DFT results

Dy9Co2As4 [P4/mbm] by DFT (PBE) → lattice constant a 13.21 Å, lattice constant c 4.001 Å
barium copper vanadium oxide BaCu$_{3}$V$_{4}$O$_{12}$ [No. 148] by PBE+U → formation energy -2.0 eV per atom
Si$_{4}$CGe$_{3}$ [No. 38], -1.5% uniaxial strain along [100] by DFT (PBEsol) → volume 18 Å³ per atom
B2NP [P-6m2] by rev-vdW-DF2 → volume 12 Å³ per atom
common salt by MS2 → theoretical smallest direct gap 5.964 eV [observed: band gap 8.6 eV (298 K)]
ordered Sn$_{0.375}$Si$_{0.625}$ [No. 156] by DFT (PBE) → volume 26 Å³ per atom
WMoS2Te2, sheet, +4% biaxial strain in its plane by DFT (PBEsol) → energy relative to the unstrained cell 43.51 meV/atom, mean in-plane stress, positive in tension 4.990 N/m
ordered K$_{0.75}$Na$_{0.25}$Pb$_{2}$ [No. 156] by SCAN → density of states within about 0.4 eV of the Fermi level 0.398 states/eV per atom
CaCd2ZnO4 [Pm], Pm order with 62% unlike pairs by HSE06@PBE → theoretical band gap 2.1 eV
AlPt$_{2}$ intermetallic [No. 139] by DFT (PBE) → density of states within about 0.2 eV of the Fermi level 0.383 states/eV per atom
gallium silver telluride GaAgTe$_{2}$ [No. 113] by PET-OMat-S (machine-learned potential) → formation energy -0.1 eV per atom [observed: GaAgTe2 (I-42d): formation enthalpy -119.6 kJ/mol (298 K, EMF)]
niobium zirconium nitride Nb$_{3}$ZrN$_{4}$ [No. 12] by PET-MAD-S 1.6 (machine-learned potential) (remark: without LO-TO splitting) → highest zone-center phonon frequency 561 cm⁻¹
PbSiCSn [No. 156], at 1 GPa by rev-vdW-DF2 → lattice constant a 3.295 Å, lattice constant c 17.55 Å, density 7.365 g/cm³, mean distance to the nearest neighbour 2.375 Å, shortest distance from Si to its first shell of neighbours 1.831 Å, longest distance from Si to its first shell of neighbours 1.986 Å
VP2 [C2/m] by DFT (PBEsol) → volume 13 Å³ per atom
MnNi3O4 [P2/m], +1% biaxial strain in the (001) plane by SevenNet-l3i5 (machine-learned potential) → volume 10 Å³ per atom
Ni$_{2}$AuAg intermetallic [No. 10] by MACE-MPA-0 (machine-learned potential) → formation energy 0.2 eV per atom